- the gas-phase reaction Ge(OiPr)4 + HF → GeF(OiPr)3 + iPrOH: ωB97M-V//PBE0-D3(BJ) (remark: not checked against measurements) reaction enthalpy at 298 K -18.2 kJ/mol, Gibbs energy of reaction at 298 K and 1 bar -36 kJ/mol, Gibbs energy of reaction at 500 K and 1 bar -50 kJ/mol, Gibbs energy of reaction at 700 K and 1 bar -63 kJ/mol
- the gas-phase ligand exchange SiCl4 + AlI3 → SiCl3I + AlClI2: PW6B95-D3(BJ)//ωB97X-D3(BJ) (remark: not checked against measurements) reaction enthalpy at 298 K 10.0 kJ/mol
- the gas-phase dissociative electron attachment e⁻ + Ru(allyl) → Ru⁻ + allyl: PBE0-D3(BJ)//ωB97X-D3(BJ) (remark: not checked against measurements; an atom's spin-orbit lowering may be too small) thermochemical threshold energy at 0 K 1.82 eV
- periclase (MgO), Y-on-Mg substitution, charge state +1, free-carrier scattering neglected: HSE06 (partly with r2SCAN force constants) + T-matrix and Boltzmann transport (remark: the same calculation in r2SCAN missed its lab check on dopants that give free carriers; the defect's scattering is probably a little low) threshold defect concentration (lowering the lattice thermal conductivity at 300 K by 10%) 2.4e+19 cm⁻³, threshold defect concentration (lowering the lattice thermal conductivity at 300 K by 50%) 4.1e+20 cm⁻³
- Al7ScN8 (space group Cm), interstitial Cl, alloy with ordered site occupancies: r²SCAN (remark: the guest may have taken a host atom's site) distance from the Cl atom to its nearest neighbour, Al (charge +2) 2.29 Å
- H-terminated Si0.5Ge0.5(100)-(2×1) (one H per dimer atom), reaction Ge-H* + GeH4 → Ge-GeH3* + H2, 1.22 nm² supercell, gas pressure 10 Pa: transition-state theory on optB88-vdW//r2SCAN+rVV10 (remark: r2SCAN+rVV10 missed its lab check on sticking probabilities; one random arrangement of the alloy) log10 of the net rate per site in s⁻¹, ignoring competing reactions (150 °C) -16.7, log10 of the net rate per site in s⁻¹, ignoring competing reactions (250 °C) -13.0, log10 of the net rate per site in s⁻¹, ignoring competing reactions (350 °C) -10.5, log10 of the net rate per site in s⁻¹, ignoring competing reactions (450 °C) -8.7
- Ti(cyclo[CCHCHCHCH])Cl3 adsorbed on N/Ti-terminated TiN(100): RPBE//rev-vdW-DF2 (remark: the same calculation in rev-vdW-DF2 missed its lab check) formation energy (against Ti(s), CH4(g), HCl(g) and H2(g)) 1.68 eV
- atomic N adsorbed on α-cristobalite SiO2(101) with 4.9 single silanols per nm², coverage 0.61 per nm²: rev-vdW-DF2//r2SCAN+rVV10 (remark: the same calculation in r2SCAN+rVV10 missed its lab check; at best metastable, as a reacted form is lower in r2SCAN+rVV10; a bond of the surface opens) adsorption energy (negative if bound) -0.64 eV, adsorption energy (against half a free N2 molecule) 4.51 eV
- gas-phase dissociative ionization e⁻ + SiMe(NEt2) → SiMe + NEt2⁺ (rearranged) + 2 e⁻: B2GP-PLYP-D3(BJ)//ωB97X-D3(BJ) (remark: not checked against measurements) thermochemical threshold energy at 0 K 9.05 eV
- ferroelectric orthorhombic HfO2, N–H defect pair (N_O–H_i), charge -2, at a 4-fold site of O, C1 symmetry, local vibrational mode: the highest of 3: HSE06 at r2SCAN's lattice harmonic wavenumber 1543 cm-1
- InGaZnO4 in a low-density amorphous state at 5.53 g/cm³, Ga atom (bonded to 4 O; 2.85 Å from the defect) at an O vacancy holding two H (charge +2; as one H on metal and a hydroxyl; the missing O was bonded to 2 In and 2 Zn; nearest metals In at 1.9 Å, In at 2.1 Å, Zn at 2.4 Å, Zn at 3.1 Å and Ga at 3.6 Å): HSE06 on r2SCAN geometries (remark: such values missed their lab check; a learned potential made the glass) quadrupole coupling C_Q of ⁷¹Ga -16.3 MHz
- rhombohedral GeTe, interstitial F, best-case growth conditions for incorporation, μ_F = -3.31 eV with the elemental standard state as zero: r2SCAN+rVV10 with HSE06 band edges (remark: a lower state may be missing; not checked against measurements) formation energy with Fermi level at valence band top (charge +1) 1.43 eV, formation energy with Fermi level at valence band top (charge -1) 1.50 eV, formation energy with Fermi level in mid gap 1.14 eV
- conversion of surface-bound MoOF4 and AlH2 into surface-bound MoOF3 and AlH2F on Mo(110): RPBE//rev-vdW-DF2 (remark: this method puts whole depositions too far uphill) reaction energy (each species adsorbed separately) -1.76 eV
- gaseous Ti(NH2)4, name: tetraamidotitanium: ωB97X-D3(BJ) zero-point energy 2.694 eV
- Si-doped monoclinic HfO2 (P21/c) with 3.12% of cation sites doped and uncompensated O vacancies on 3.12% of O sites, relaxed lattice parameters and positions (zero stress), one Hf31SiO62 SQS, no configurational averaging: r²SCAN (remark: not checked against measurements) mean static permittivity (at fixed strain) 18.5, mean optical permittivity 4.85, lowest principal static permittivity (at fixed strain) 14.8, middle principal static permittivity (at fixed strain) 18.3, highest principal static permittivity (at fixed strain) 22.4
- the gas-phase dissociation FCN → CF + N, parent molecule: cyanogen fluoride: ωB97M-V//ωB97X-D3(BJ) (remark: not checked against measurements) bond dissociation energy at 0 K 7.24 eV
- Ni adatom on free-standing bicrystalline graphene with a pentagon-heptagon tilt boundary, θ = 21.8°: r2SCAN+rVV10 (remark: not checked against measurements) barrier to pass through the sheet from where it lands 3.79 eV
- the gas-phase dissociative electron attachment e⁻ + BFCl → BCl + F⁻: ωB97M-V//ωB97X-D3(BJ) (remark: not checked against measurements) thermochemical threshold energy at 0 K 1.96 eV
- wurtzite Al0.75Sc0.25N with Zn on 8.33% of the cation sites and O on 8.33% of the anion sites, relaxed lattice parameters and positions (zero stress), one Al32Sc12Zn4N44O4 SQS, no configurational averaging: r2SCAN+rVV10 longitudinal sound speed along c at open circuit 8.88 km/s
- wurtzite ZnO (space group P63mc), Mg–vacancy defect pair (Mg_Zn–V_Zn), charge +1, spin 3/2, about Cs symmetry, nucleus: O with 2 Zn at 1.91 Å and 1 Mg at 1.92 Å, 3.44 Å from the atom with the most spin: r2SCAN on HSE06 geometries (remark: in a test radical the isotropic part was over 25% off the all-electron value) isotropic ¹⁷O hyperfine coupling a -10.1 MHz, axial ¹⁷O hyperfine coupling b (A∥ = a + 2b) -9.28 MHz
- TaC (space group Fm-3m), under [100] uniaxial tensile stress: RPBE true tensile stress (at 1% tensile strain) 6.55 GPa, true tensile stress (at 2.5% tensile strain) 14.6 GPa, true tensile stress (at 5% tensile strain) 24.7 GPa
- NMe3 adsorbed on a free monolayer of MoS2, coverage 0.72 per nm², intact: HSE06-D3//r2SCAN+rVV10 (remark: not checked against measurements) adsorption energy (negative if bound) -0.58 eV
- antipolar orthorhombic (Pbca) ZrO2 with Ca on 9.38% of the cation sites and compensating vacancies on 4.69% of the O sites, stress-free, one quasi-random Zr29Ca3O61 cell: r2SCAN+rVV10 volume per cation site 34.14 Å³
- CH3CHC* → CH2CHC* + H* on the Mo/N-terminated β-Mo2N(001) surface: optB88-vdW//rev-vdW-DF2 (remark: not checked against measurements; the program warned about an electronic state) reaction energy (each species adsorbed separately) -0.01 eV
- AlMo3 (space group Pm-3n), freestanding nanowire (growth direction [111], diameter 0.6 nm), periodic Al4Mo12 cell of 16 atoms, current parallel to the wire, at 300 K: PBEsol on rescaled r2SCAN geometries (remark: not checked against measurements; functionals differ widely on its moments; its moments gain little, and may vanish with more k-points) ballistic conductance (Fermi level shifted by -0.2 eV) 0.946 G₀, ballistic conductance (Fermi level shifted by -0.1 eV) 0.958 G₀, ballistic conductance (Fermi level shifted by +0.1 eV) 0.792 G₀, ballistic conductance (Fermi level shifted by +0.2 eV) 1.04 G₀
- H2O on Cu(111): rev-vdW-DF2 O-H bond length within the adsorbate 0.98 Å
- clean Ru(0001) surface, reaction Ru(EtCp)2 → C14H17Ru* + H* (by C-H scission; Ru(EtCp)2 = bis(ethylcyclopentadienyl)ruthenium) at a full inhibitor layer of 1-hexyne (bound by BuCCH → C6H9* + ½ H2; 6.3 per nm²), cell footprint 1.57 nm²: rev-vdW-DF2//r2SCAN+rVV10 (remark: not checked against measurements; a surface atom is drawn up, over an unknown barrier; from a constrained structure, not a true saddle) transition-state energy (relative to the separated reactants) 5.18 eV, activation barrier (from the adsorbed state) 5.71 eV, shift of the transition-state energy by the inhibitor (inhibited less uninhibited surface, each at its best site) 7.01 eV
- the aqueous reaction HCl + InCl2(PH2)(H2O) → PH3 + InCl3(H2O), undissociated molecules at 1 mol/L in pure water, no explicit solvent: PBE0-D3(BJ)/SMD//B3LYP-D4 (remark: checked against only a few measurements) Gibbs energy of reaction at 25 °C -42.5 kJ/mol
- gaseous BCl(NHtBu), name: (tert-butylamido)chloroboron: ωB97M-V//ωB97X-D3(BJ) (remark: not checked against measurements) adiabatic electron affinity 0.76 eV
- single iridium adatom at an A-type step, with its square microfacet, on Rh(111): GGA-PBEsol (remark: the same calculation in r2SCAN+rVV10 missed its lab check on barriers; the adatom is metastable, as it's lower once it enters or rearranges the surface) hopping barrier on the upper terrace 0.258 eV, hopping barrier along the step's foot 0.953 eV, barrier for descending the step by a hop, from its upper edge 0.774 eV, Ehrlich-Schwoebel barrier by a hop (descent saddle less terrace saddle) 0.422 eV, barrier for descending the step by exchange, from its upper edge 0.204 eV, Ehrlich-Schwoebel barrier by exchange (descent saddle less terrace saddle) -0.148 eV
- gaseous ethyldimethylamine (NEtMe2), N atom (bonded to 3 C), isolated molecule: r2SCAN on r2SCAN+rVV10 geometries Bader charge of N (ground state) -1.11 e, Bader charge of N (with the core hole, counting its charge) -1.13 e
- titanium substituted for silicon at the (011) twin boundary in C54-structured TiSi2, most stable site, one antisite atom per 1.13 nm², with a the shortest axis and c the longest: r²SCAN shortest Ti-Si distance from the antisite atom 2.47 Å, shortest Ti-Ti distance from the antisite atom 2.56 Å, Bader charge of the Ti antisite atom 0.97 e, Hirshfeld magnetic moment of the Ti antisite atom 0.00 μB, Voronoi volume of the Ti antisite atom 14.5 Å³